First-principles data

At the PBEsol level, Ta diffusion along the Ir(111)/Ti-terminated TiN(111) coincidence interface (16:13 lattice match, 13.9° rotation, strains of 0.8% and 0.8% in TiN) (remark: the same calculation in r2SCAN missed its lab check; an idealized interface) shows an energy of the substitutional Ta above the most stable state of Ta there of 0.00 eV.
At the r2SCAN level, Ta diffusion along the fcc-Rh (001) Σ5 twist grain boundary (remark: this method missed its lab check) shows an energy of the substitutional Ta above the most stable state of Ta there of 0.00 eV, an energy of the pair of substitutional Ta and a vacancy on Rh sites above the most stable state of Ta there of 1.25 eV and an energy of the Ta interstitial or interstitialcy above the most stable state of Ta there of 1.69 eV.